DFT results

Compound & Symmetry & Theory & V/N [Å³/atom] \\
\hline
cubic Y$_{4}$InS$_{3}$ & Pm-3m & r²SCAN & 23.5 \\
tetragonal SrAg$_{2}$SiS$_{4}$ & I-42m & r²SCAN & 21.9 \\
trigonal Zr$_{2}$NbBeB$_{5}$ & P3m1 & r²SCAN & 10.2 \\
tetragonal LiBe$_{2}$GaTe$_{4}$ & I-42m & HSEsol & 24.9 \\
orthorhombic RuOs & Pmma & r²SCAN & 13.7 \\
tetragonal Ag$_{3}$In$_{8}$Ga & P422 & r²SCAN & 22.6 \\
HgIn6Te4 & P-1 & r2SCAN+rVV10 & 30.4 \\
BS & C2/m & HSE06+D3 & 13.5 \\